Computed values

* BaH2 (Pnma): HSE06@PBE calculated smallest direct gap 4.453 eV
* W3TiS6Se2 (P3m1): PBE+D3(BJ) volume 18.1 Å³ per atom
* Mo2SiGe3 (Pm), +2% isotropic strain within the (001) plane: DFT-r2SCAN density of states within about 0.4 eV of the Fermi level 0.115 states/eV per atom, energy relative to the unstrained cell 13.18 meV/atom, mean in-plane stress, positive in tension 6.799 GPa
* CdZn3O4 (Cm), +2% (100) biaxial strain, out-of-plane dimension fixed: MACE-MPA-0 (machine-learned potential) energy relative to the unstrained cell 8.193 meV/atom, mean in-plane stress, positive in tension 4.699 GPa
* NbO2 (Fm-3m), at 6 GPa: MACE-MPA-0 (machine-learned potential) lowest optical phonon at the zone centre (negative if imaginary) 224.3 cm⁻¹
* zinc-blende ZnS: MACE-MPA-0+D3(BJ) (machine-learned potential) energy relative to the P63mc (form 1) structure -0.74 meV/atom
* TiVZn6 (P4/mmm), +1% uniaxial strain along [110]: PET-MAD-S 1.6 (machine-learned potential) volume 14.0 Å³ per atom
* TaWMo2Si8 (I-4m2), +1% isotropic strain within the (001) plane: DFT-PBE lattice constant a 4.622 Å, lattice constant c 15.86 Å, density 7.657 g/cm³, mean distance to the nearest neighbour 2.633 Å, shortest distance from Mo to its first shell of neighbours 2.638 Å, longest distance from Mo to its first shell of neighbours 2.665 Å
* Ba2TlReO6 (Fm-3m): SevenNet-0 (machine-learned potential) volume 17.6 Å³ per atom
* Ti2PtPdSi4 (Pm), +1% uniaxial strain along [010]: PET-MAD-S 1.6 (machine-learned potential) volume 14.9 Å³ per atom
* Ag5CuSn2 (Pm): DFT-PBE formation energy 0.01 eV per atom
* 6H-SiC (P63mc), started as P63mc (form 2): r2SCANh calculated band gap 2.99 eV; vs measured: band gap 3.0 eV (6H, indirect)
* NdLaCl4, sheet: DFT-PBEsol mean distance to the nearest neighbour 2.949 Å, height between the outermost atoms 3.177 Å, lattice constant a 3.509 Å, lattice constant b 7.045 Å, mean distance from the Cl site to its 9 nearest neighbours 3.227 Å
* NiAs-type CrSb (P63/mmc): DFT-PBE (remark: without LO-TO splitting) highest zone-center phonon 267 cm⁻¹
* YSc2In2N5 (R-3m): PW91 electron effective mass 0.57 electron masses
* Zr5C2As3 (R-3m): MACE-MPA-0 (machine-learned potential) shear modulus (Hill average) 85.70 GPa, Young's modulus (Hill average) 216.2 GPa, elastic constant C11 270.2 GPa, elastic constant C12 80.89 GPa, elastic constant C13 114.4 GPa, elastic constant C33 201.8 GPa
* BP (P-6m2), +1% isotropic strain within the (0001) plane: DFT (LDA) electron effective mass 0.31 electron masses; vs measured: unstrained BP (zincblende, F-43m): electron mass 0.67 m_e (300 K)
* Fe3Cu4In (Pmmm): DFT-PBEsol magnetic moment 0.88 μB per atom
* SnGe3Se4 (Pm): rev-vdW-DF2 electron effective mass 0.23 electron masses
* SnSiO4 (Cmmm), shear strain of +1.5% between the [010] and [100] directions: PBE0@PBE calculated band gap 4.75 eV
* Mg2ZnO3 (Immm), +4.5% biaxial strain in the (001) plane: DFT-PBEsol electron effective mass 0.27 electron masses
* ScGaO3 (R32): DFT (LDA) electron effective mass 0.49 electron masses
* In3Ga4P7 (R3m): GFN1-xTB (tight binding) bulk modulus 71 GPa
* CrN (Fm-3m), on the lattice of NbN: LAK magnetic moment 1.50 μB per atom
* CuPt-ordered Ga2PAs (R3m): GFN1-xTB (tight binding) volume 23.2 Å³ per atom
* NbSiC2 (P3m1), +2% uniaxial strain along [11-20]: PET-OMAD-S (machine-learned potential) volume 12.3 Å³ per atom
* BaCaF2Cl2 (P4mm), ε = +1.6% along [001], all other strain components zero: HSE06@PBE calculated smallest direct gap 6.500 eV
* Nb3Si3C4Ge2 (P3m1), under 20 GPa: DFT-PBE volume 13.0 Å³ per atom
* CdH2O2, ultrathin sheet: LDA+U ionization energy 4.61 eV
* Ga3AlO6 (Cm): DFT-PBE hole mass (harmonic mean over directions) 4.393 m_e
* La5YO9 (R3): DFT-PBEsol electron effective mass 1.25 electron masses
* Mg4VN4 (P-43m), (110)-layered antiferromagnetic order: DFT-PBEsol volume 12.1 Å³ per atom